Calculated properties

Formula  Space group  experiment  Theory  Heat of formation [eV per atom]
lead telluride (PbTe2)  I4/mcm  -  r2SCAN+rVV10  -0.28
tantalum nickel phosphide (TaNiP)  Pnma  -  r²SCAN  -0.81
rubidium tin bromide (Rb2SnBr6)  P-3m1  -  r2SCAN+rVV10  -1.36
MoC  I41md  MoC (phase not stated): formation enthalpy -2 kcal/mol (298 K)  r²SCAN  -0.14
RaZr4S8  P2/m  -  r²SCAN  -1.94
Na2CdPb intermetallic  F-43m  -  PBE  -0.16
YZnAsO  P4/nmm  -  r²SCAN  -2.04
bismuth platinum selenide (Bi2Pt3Se6)  P3m1  -  r²SCAN  -0.37
Pb6Sn  R-3m  -  r2SCAN+rVV10  0.03
KAg4GaSe4  P-42m  -  r²SCAN  -0.46
scandium cobalt boride (ScCo3B2)  P6/mmm  -  r²SCAN  -0.46
Na3Ba5Pt intermetallic  I4mm  -  r²SCAN  -0.25
rubidium bromide (RbBr3)  P21/c  RbBr3 (Pnma): formation enthalpy -100 kcal/mol (298 K)  r2SCAN+rVV10  -1.04
Cs3HgCl5  I4/mcm  -  r²SCAN  -1.81
SrZn intermetallic  P63/mmc  -  r²SCAN  -0.18
Ba2Hg intermetallic  I4/mmm  -  r2SCAN+rVV10  -0.44
magnesium indium nitride (Mg3In2N)  R-3m  -  r²SCAN  -0.42
neodymium indium oxide (NdInO3)  Pnma  -  r²SCAN  -2.75
lithium magnesium bromide (Li2MgBr4)  I-42m  -  r2SCAN+rVV10  -1.67
sodium titanium nitride (Na2TiN2)  C2/c  -  r²SCAN  -0.91
scandium hafnium selenide (ScHf2Se6)  P-31m  -  r2SCAN+rVV10  -1.52
Na2PtCl6  P21/c  Na2PtCl6 (phase not stated): formation enthalpy -272.1 kcal/mol (298 K)  r2SCAN+rVV10  -1.38
CaF2-type NiSi2  -  formation enthalpy -86.5 kJ/mol (298 K)  r²SCAN  -0.35
HfBCl  P-3m1  -  r²SCAN  -1.44
YPd5Be2 intermetallic  I4/mmm  -  r²SCAN  -0.72
scandium copper germanide (Sc2CuGe2)  C2/m  -  r²SCAN  -0.73
calcium magnesium osmium hydride (CaMgOsH6)  F-43m  -  r²SCAN  -0.53
Li3Be2(N3)N2  Pc  -  r²SCAN  -0.58
silver zirconium chloride (Ag2ZrCl6)  P-31m  -  r2SCAN+rVV10  -1.50
V3ReOs intermetallic  R3m  -  r²SCAN  -0.41
Tl4PbTe3  I4/mcm  -  r2SCAN+rVV10  -0.39
cesium yttrium zirconium oxide (CsYZr2O6)  Cm  -  r²SCAN  -3.38